Calculations on WSSe in R3m with HSE06+D3 yield an energy relative to the P3m1 order with 13% unlike pairs of -4.563 meV/atom.